Calculated properties

* Cs$_3$NaRe$_6$(CN)$_6$Se$_8$ (Pmn2$_1$): r²SCAN hole mass (along b) 8.2 m_e, hole mass (along c) 13 m_e, hole mass (along a) 17 m_e
* K$_2$NpI$_2$Cl$_4$ (I4/mmm), 237Np Mössbauer parameters: r²SCAN isomer shift against NpAl2 (Np) -4 mm/s